DFT results

(100)-oriented ordered Hf$_{0.5}$Ti$_{0.5}$O$_{2}$ surface (space group #141) by r2SCAN -> ionization potential (IP) 7.40 eV
Ag$_{15}$B$_{16}$BrO$_{32}$ (space group #1) by r2SCANh -> average volume per atom 14.7 Å^3/atom
Sc$_{2}$V$_{2}$O$_{7}$ (space group #227) by r2SCAN+U -> maximum atomic magnetic moment μ$_{max}$ 0.82 μB, magnetization 0.20 T, energetic preference for ferromagnetism over the lowest-lying alternative ordering 5 meV per magnetic atom
TiTaO4 (space group I41md) by HSE06 -> calculated band gap 1.91 eV
Ca$_{6}$Zr$_{7}$Tc(BO$_{3}$)$_{14}$ (space group #148) by r2SCAN (remark: the magnetic order is undecided) -> maximum atomic magnetic moment μ$_{max}$ 3.65 μB
CuSiO3 (space group P4/m) by r2SCAN+U+rVV10 -> net magnetization 0.00 μ_B/atom
Mo3B2 (space group P4/mbm), (301) surface by r2SCAN -> vacuum work function 4.50 eV
(031)-oriented In$_{2}$SiSe$_{4}$ surface (space group #23) by r2SCAN+rVV10 -> specific surface energy 0.25 J/m2
K2GaAlTeSe3 (space group Cmmm) by HSE06 -> average volume per atom 28.4 Å^3/atom
Cu$_{9}$Al$_{7}$Te$_{16}$ (space group #81) by r2SCAN -> bulk modulus K 56 GPa
TlV$_{15}$F$_{48}$ (space group #2) by r2SCAN+U (remark: the magnetic order is undecided) -> net magnetization 0.47 μ_B/atom
yttrium oxide bromide (space group #129) by r2SCAN+U, at the ground state's structure -> predicted Ce³⁺ 5d level position below the host CBM 0.97 eV
(10$\bar{1}$0)-oriented TlCu$_{18}$In$_{9}$Ga$_{8}$O$_{36}$ surface (space group #164) by r2SCAN -> ionization potential (IP) 5.03 eV
ordered Ge$_{0.125}$Si$_{0.875}$ (space group #121) by r2SCAN -> bulk modulus K 94 GPa
(102)-oriented SrNdAlGeO$_{6}$ surface (space group #84) by r2SCAN -> specific surface energy 1.50 J/m2
Rb$_{3}$BiS$_{3}$ (space group #198) by r2SCAN -> modulus of rigidity 8 GPa, Young's modulus (Y) 20 GPa
MgPdTeO6 (space group P312) by DD-RSH-CAM with spin-orbit coupling -> calculated band gap 4.53 eV
InCrNbO7 (space group P3) by r2SCAN+rVV10 -> net magnetization 0.00 μ_B/atom
HgScAlSiO$_{6}$ (space group #5) by a fit to the RPA's screening (on r2SCAN's bands) -> inverse range of the dielectric screening 1.40 Å⁻¹
La5Mg (space group P4/mmm) by r2SCAN -> E$_{surf}$ for the lowest-energy termination of the most easily formed face 0.62 J/m2
SrCeGd$_{11}$Cu$_{3}$O$_{24}$ (space group #1) by HSE06 -> calculated band gap 2.40 eV
Cd$_{2}$Ti$_{4}$N$_{3}$ (space group #186) by r2SCAN -> weighted surface energy γ̄ (Wulff shape) 1.27 J/m2, surface area fraction of the dominant form on the equilibrium crystal shape 53 %, Wulff shape flatness 2, elongation of the equilibrium crystal shape 1, sphericity of the equilibrium crystal shape 0.83, ΔE$_{f}$ (5 nm particle) -1.221 eV/atom
Fe$_{4}$Ni$_{5}$Al$_{10}$ (space group #83) by r2SCAN -> maximum atomic magnetic moment μ$_{max}$ 1.59 μB, magnetization 0.00 T, Fermi-level spin polarization magnitude 0.00 %, energetic preference for ferromagnetism over the lowest-lying alternative ordering -104 meV per magnetic atom
(110)-oriented HfPdAuIn surface (space group #216) by r2SCAN -> specific surface energy 1.35 J/m2
CaLa2Te4 (space group R-3m) by r2SCAN+rVV10 -> calculated band gap 1.53 eV
Sr$_{8}$O$_{7}$(O$_{2}$) (space group #166) by HSE06 -> calculated minimum direct band gap 4.78 eV
lead hafnium oxide (space group #55), neutral O-site vacancy (V$_{\mathrm{O}}$), oxygen chemical potential at its upper limit by r2SCAN -> defect formation energy 5.33 eV
LiAg3Ta4O12 (space group R3c), neutral O vacancy by r2SCAN -> change in net magnetic moment per vacancy 0.00 μB
ordered ZnIn$_{0.5}$Al$_{1.5}$Se$_{4}$ (space group #81) by r2SCAN+rVV10 -> formation enthalpy -0.91 eV/atom
Ag$_{3}$RhF$_{6}$ (space group #12) by r2SCAN -> net magnetization 0.00 μ_B/atom
YCo$_{4}$B$_{4}$ (space group #86) by r2SCAN -> modulus of rigidity 124 GPa, Young's modulus (Y) 314 GPa
Ca$_{3}$Pd$_{2}$C$_{12}$ (space group #166) by r2SCAN -> density 3.79 g/cm³, E$_{hull}$ (compound itself excluded from the hull) 31 meV/atom, E$_{coh}$ 6.40 eV/atom, N(E$_{F}$) 0.29 per eV per atom